First-principles data

Calculations on AlB$_{2}$N$_{3}$ (Imm2) (6 GPa) with PET-OMAD-S (machine-learned potential) yield a volume of 7.1 Å³ per atom.